With MACE-MPA-0 (machine-learned potential), we obtain for Ba2PrRuO6 (P4/mmm) an energy of formation of -2.4 eV/atom. Calculations on InGa2AlP4 (I-4) with HSE06 yield an energy of formation of -0.5 eV/atom. Calculations on Sn2Pb3Se2Te3 (R-3m) with PBEsol yield an energy of formation of -0.4 eV/atom. With r2SCAN, we obtain for ZrNbGaC (P3m1) an energy of formation of -0.8 eV/atom.